Simulation summary

Within r²SCAN+U, MgVO(PO4) (P-1) is found to have an average Bader volume per Mg atom of 5.0 Å3, an average Bader volume per V atom of 8.2 Å3, an average Bader volume per P atom of 2.8 Å3 and an average Bader volume per O atom of 14.6 Å3.
GeWO4 (C2/c) was studied in r²SCAN+U, where its average Bader volume per Ge atom equals 14.3 Å3, its average Bader volume per W atom equals 9.1 Å3 and its average Bader volume per O atom equals 13.3 Å3.
Within r²SCAN, Mn2CoAl (P4mm) is found to have an average Bader volume per Mn atom of 13.3 Å3, an average Bader volume per Co atom of 15.9 Å3 and an average Bader volume per Al atom of 8.7 Å3.
Within r²SCAN, TiPt2Zn2Ga (Pmc2_1) is found to have an average Bader volume per Ti atom of 10.1 Å3, an average Bader volume per Pt atom of 22.1 Å3, an average Bader volume per Zn atom of 12.6 Å3 and an average Bader volume per Ga atom of 12.7 Å3.
Within r²SCAN, Mn2CoRu (Imm2) is found to have an average Bader volume per Mn atom of 11.2 Å3, an average Bader volume per Co atom of 12.4 Å3 and an average Bader volume per Ru atom of 17.2 Å3.
Within r²SCAN, Y5O4F7 (Aea2) is found to have an average Bader volume per Y atom of 12.1 Å3, an average Bader volume per O atom of 14.1 Å3 and an average Bader volume per F atom of 12.9 Å3.
Within r²SCAN+rVV10, Y4AsTe3 (Cmmm) is found to have an average Bader volume per Y atom of 16.8 Å3, an average Bader volume per As atom of 34.6 Å3 and an average Bader volume per Te atom of 40.5 Å3.
Within r²SCAN, MnScInS4 (Imma) is found to have an average Bader volume per Mn atom of 11.4 Å3, an average Bader volume per Sc atom of 10.1 Å3, an average Bader volume per In atom of 19.2 Å3 and an average Bader volume per S atom of 28.0 Å3.
Within r²SCAN+rVV10, Sr8PdN4 (R-3m) is found to have an average Bader volume per Sr atom of 25.9 Å3, an average Bader volume per Pd atom of 63.4 Å3 and an average Bader volume per N atom of 22.0 Å3.
Li7AsN4 (P42/nmc) was studied in r²SCAN, where its average Bader volume per Li atom equals 3.0 Å3, its average Bader volume per As atom equals 9.8 Å3 and its average Bader volume per N atom equals 19.4 Å3.
Within r²SCAN+rVV10, C16H22F4I2N2 (P-1) is found to have an average Bader volume per C atom of 8.5 Å3, an average Bader volume per H atom of 6.6 Å3, an average Bader volume per N atom of 11.3 Å3, an average Bader volume per I atom of 39.7 Å3 and an average Bader volume per F atom of 15.0 Å3.
CsRb4CuSb2 (R-3m) was studied in r²SCAN+rVV10, where its average Bader volume per Cs atom equals 40.5 Å3, its average Bader volume per Rb atom equals 31.4 Å3, its average Bader volume per Cu atom equals 27.6 Å3 and its average Bader volume per Sb atom equals 60.9 Å3.